At the r²SCAN on r²SCAN+rVV10 geometries level, intact adsorbed SiH3(NiPr2) on fluorinated monoclinic HfO2(-111), with 18.3 F per nm² (coverage 0.76 per nm²) (remark: the surface is metastable, as it has a lower form; a bond of the surface opens) shows an adsorbate-induced vacuum level shift relative to the adsorbate-free surface of -0.73 eV. According to r²SCAN on r²SCAN+rVV10 geometries, the adsorbed product of the step O-GaEt2* → O-GaHEt* + CH2=CH2 (earlier: GaEt3 binds at O-H and loses Et as C2H6) on α-cristobalite SiO2(101) slab with single (Q3) silanols at a coverage of 4.9 nm⁻² (0.61 nm⁻² coverage) (remark: the product may have lower forms) has an adsorbate-induced vacuum level shift relative to the adsorbate-free surface of -0.14 eV.